We ran LDA on a free-standing 2D crystal of N2S3Cl2 (remark: doubtful) and found that its E_vac − E_CBM is 4.76 eV. When a CdHgOSe(100) slab (No. 29) (16.7 Å slab) is calculated with GAM, the E_vac − E_CBM is 4.98 eV. We ran HSE12+SOC on a BiCoO3(001) slab (No. 62) (10.6 Å slab) and found that its E_vac − E_CBM is 3.24 eV. We ran HISS on an ordered CuIn0.5Al0.5Te2(100) slab (No. 121) (12.2 Å slab) and found that its E_vac − E_CBM is 3.59 eV. We ran HSE06 on a SrAgBi(11-20) slab (No. 186) (4.9 Å slab) and found that its E_vac − E_CBM is 3.06 eV. When the (010) surface of Ga4AlP3Sb2 (Cm) (8.1 Å film) is calculated with LDA, the E_vac − E_CBM is 4.22 eV. We ran sX-LDA on the (11-20) surface of RbAlSbH (R3m) (8.7 Å film) and found that its E_vac − E_CBM is 2.61 eV. When a LiO(11-20) slab (No. 187) (9.3 Å slab) is calculated with HSE12, the E_vac − E_CBM is 0.91 eV. We ran r2SCAN on a Hf3N4(001) slab (No. 12) (10.8 Å slab) and found that its E_vac − E_CBM is 3.39 eV. We ran r2SCAN on a Ba2SbSnP(010) slab (No. 11) (9.2 Å slab) and found that its E_vac − E_CBM is 2.52 eV. We ran HSE06 on an Ag2SnSe3(010) slab (No. 44) (12.6 Å slab) (remark: doubtful) and found that its E_vac − E_CBM is 5.04 eV. When a free-standing 2D crystal of ordered ReS0.5SeTe0.5 (No. 2) (2 monolayers) is calculated with rev-vdW-DF2, the E_vac − E_CBM is 3.98 eV. We ran r2SCAN on an YTaN2O(110) slab (No. 62) (9.2 Å slab) and found that its E_vac − E_CBM is 3.26 eV. When a SrO2(100) slab (No. 71) (14.7 Å slab) is calculated with r2SCAN+D3(BJ)-ATM, the E_vac − E_CBM is 1.27 eV. When the (010) surface of RbAu2PSe4 (I222) (8.0 Å film) is calculated with PBEsol, the E_vac − E_CBM is 3.51 eV. We ran HSE06 on a CdO(0001) slab (No. 194) (11.8 Å slab) and found that its E_vac − E_CBM is 4.35 eV. We ran PBEsol on an ordered Cd0.8Zn0.2S0.8Te0.2(100) slab (No. 119) (8.3 Å slab) and found that its E_vac − E_CBM is 4.18 eV. We ran HISS on the (001) surface of TiSe2 (Fd-3m) (7.5 Å film) and found that its E_vac − E_CBM is 5.29 eV. When an InNiF6(10-10) slab (No. 148) (4.4 Å slab) is calculated with r2SCAN, the E_vac − E_CBM is 8.45 eV. When a CeTi2O6(11-20) slab (No. 162) (5.1 Å slab) is calculated with MGGAC, the E_vac − E_CBM is 5.41 eV. We ran HISS on the (100) surface of Sn2Ge3C (Imm2) (3.9 Å film) and found that its E_vac − E_CBM is 3.95 eV. We ran SCAN on a tetragonal TlS(101) slab (No. 140) (10.2 Å slab) and found that its E_vac − E_CBM is 3.70 eV. We ran PBEsol on an Ag2S3(100) slab (No. 43) (12.0 Å slab) and found that its E_vac − E_CBM is 4.50 eV. When the (110) surface of In2GeTe (I-42d) (6.8 Å film) is calculated with HISS, the E_vac − E_CBM is 4.13 eV. When a GeO2(100) slab (No. 33) (5.2 Å slab) is calculated with r2SCAN, the E_vac − E_CBM is 4.22 eV. When a Li2CaI4(110) slab (No. 12) (4.3 Å slab) is calculated with LDA, the E_vac − E_CBM is 3.02 eV. When a SrCa5O6(010) slab (No. 12) (15.4 Å slab) is calculated with r2SCAN, the E_vac − E_CBM is 1.15 eV. When the (100) surface of Al3B2As5 (Imm2) (7.4 Å film) is calculated with PBEsol+D3, the E_vac − E_CBM is 4.62 eV. When a RbTl2F7(100) slab (No. 65) (10.3 Å slab) is calculated with PBEsol, the E_vac − E_CBM is 6.43 eV. We ran N12-SX on a Si5CGe4(010) slab (No. 8) (3.7 Å slab) (remark: doubtful: this k-mesh is coarse for a metal) and found that its E_vac − E_CBM is 4.10 eV. When the (11-20) surface of MgHg3S3Se (R3m) (10.4 Å film) is calculated with HISS+SOC, the E_vac − E_CBM is 4.45 eV. We ran rev-vdW-DF2 on a Mg2ZnTe3(010) slab (No. 9) (20.1 Å slab) and found that its E_vac − E_CBM is 3.82 eV.